DFT results

Q: What does r2SCAN give for cubic CaNiPb3 (space group Pm-3m)?
A: The ΔE_f is -0.08 eV atom⁻¹.